Calculated properties

At the r2SCAN meta-GGA level, Co substituting for Si at the Σ9 (221)[1-10] symmetric tilt grain boundary in fluorite CoSi2 (2.36 solute atoms per nm²) (remark: a lower, rearranged form isn't counted) shows a minimum Co–Si separation of 2.34 Å, a minimum Co-Co internuclear distance of 2.57 Å, a Bader charge of the Co solute of -0.15 e and an increase in normal expansion over the pure, solute-free grain boundary of -0.11 Å.